* W₄Se₅STe₂ in P1: LDA hole effective mass mh* harmonically averaged over directions 0.947 m_0
* ordered ScTe₀.₅Se₀.₅ in P6̄m2, uniaxial strain ε = +1.5% along [0001]: r2SCAN near-Fermi-level density of states (DOS, window half-width ≈ 0.2 eV) 0.667 states/eV per atom, average electron speed at the Fermi level 3.055 10⁵ m/s, ħω_p (directional average) 2.831 eV, in-plane Drude plasma frequency 2.709 eV, bare c-axis plasma frequency ωp,c 3.060 eV, orientation-averaged ρλ product 22.38 10⁻¹⁶ Ω m²
* Cd₅Sn₃Se₈ (cadmium tin selenide) in R3̄m, +3% equibiaxial strain in (0001): r2SCAN V/N 25 Å3/atom
* Nb₂PbC (niobium lead carbide) in P6₃/mmc: r2SCAN near-Fermi-level density of states (DOS, window half-width ≈ 0.2 eV) 0.429 states/eV per atom